DFT results

Q: What does an optimally tuned hybrid (PBE-based) give for melilite-type Ca2BeSi2O7?
A: The calculated difference between the minimum direct gap and the fundamental gap with the optimally tuned hybrid functional is 0.28 eV, the tuned fraction of short-range exact exchange is 35.6 % and the spatial spread of the Wannier orbital on which the hybrid functional is tuned is 0.93 Å².

Q: What does an optimally tuned hybrid (PBE-based, with a spin-orbit correction) give for MgIn2Se4 [Fd-3m]?
A: The calculated difference between the minimum direct gap and the fundamental gap with the optimally tuned hybrid functional is 0.00 eV.

Task: estimate the an optimally tuned hybrid (PBE-based, with a spin-orbit correction) result for LiNbO3-type lithium tantalate.
Answer: calculated difference between the minimum direct gap and the fundamental gap with the optimally tuned hybrid functional 0.02 eV

Q: What does an optimally tuned hybrid (PBE-based) give for ScHS [P6_3/mmc]?
A: The calculated difference between the minimum direct gap and the fundamental gap with the optimally tuned hybrid functional is 0.00 eV, the tuned fraction of short-range exact exchange is 24.1 % and the spatial spread of the Wannier orbital on which the hybrid functional is tuned is 2.34 Å².

Task: estimate the an optimally tuned hybrid (PBE-based, with a spin-orbit correction) result for TlCuHfSe3 [Cmcm].
Answer: calculated difference between the minimum direct gap and the fundamental gap with the optimally tuned hybrid functional 0.05 eV

Task: estimate the an optimally tuned hybrid (PBE-based) result for Li7N2Cl [R-3m].
Answer: calculated difference between the minimum direct gap and the fundamental gap with the optimally tuned hybrid functional 0.12 eV, tuned fraction of short-range exact exchange 22.6 % and spatial spread of the Wannier orbital on which the hybrid functional is tuned 2.08 Å²

Q: What does an optimally tuned hybrid (PBE-based, with a spin-orbit correction) give for Li2LuScO4 [P2/c]?
A: The calculated difference between the minimum direct gap and the fundamental gap with the optimally tuned hybrid functional is 0.00 eV.

Q: What does an optimally tuned hybrid (PBE-based, with a spin-orbit correction) give for K2ZnO2 [Ibam]?
A: The calculated difference between the minimum direct gap and the fundamental gap with the optimally tuned hybrid functional is 0.00 eV.

Q: What does an optimally tuned hybrid (PBE-based, with a spin-orbit correction) give for Tl3BaCl5 [I4/mmm]?
A: The calculated difference between the minimum direct gap and the fundamental gap with the optimally tuned hybrid functional is 0.13 eV.

Task: estimate the an optimally tuned hybrid (PBE-based, with a spin-orbit correction) result for ThI2Br2 [Imma].
Answer: calculated difference between the minimum direct gap and the fundamental gap with the optimally tuned hybrid functional 0.19 eV

Q: What does an optimally tuned hybrid (PBE-based, with a spin-orbit correction) give for cubic barium calcium tungstate?
A: The calculated difference between the minimum direct gap and the fundamental gap with the optimally tuned hybrid functional is 0.06 eV.

Q: What does an optimally tuned hybrid (PBE-based, with a spin-orbit correction) give for PbMgB2O5 [P-1]?
A: The calculated difference between the minimum direct gap and the fundamental gap with the optimally tuned hybrid functional is 0.05 eV.